Calculated properties

[r²SCAN+rVV10] TiNiGa [P-62m, #189]: heat of formation = -0.59 eV/atom
[r2SCAN meta-GGA] ScNi₃B₂ [Imma, #74]: heat of formation = -0.56 eV/atom
[r2SCAN meta-GGA] LiBaScS₃ [Cmcm, #63]: heat of formation = -2.15 eV/atom
[r²SCAN+U] MnSn₂O₆ [Pbcn, #60]: heat of formation = -1.89 eV/atom
[r2SCAN meta-GGA] CaPdPb [P-62m, #189]: heat of formation = -0.69 eV/atom
[vdW-DF-cx] SnSbTe3 [P21/m]: heat of formation = -0.15 eV/atom
[r2SCAN meta-GGA] CuGaSeS [I2₁2₁2₁, #24]: heat of formation = -0.64 eV/atom
[r²SCAN+rVV10] Na₅AsS₄Br₂ [Amm2, #38]: heat of formation = -1.18 eV/atom
[HSE06 hybrid DFT] rock-salt barium monotelluride: heat of formation = -2.05 eV/atom [lab value: formation enthalpy -1.397 eV/atom]
[r²SCAN+U] MnGe(P₂O₇)₂ [P1, #1]: heat of formation = -2.26 eV/atom
[r2SCAN meta-GGA] Mn₄C [Pm-3m, #221]: heat of formation = -0.08 eV/atom
[r2SCAN meta-GGA] AgAlCr₄Se₈ [F-43m, #216]: heat of formation = -0.82 eV/atom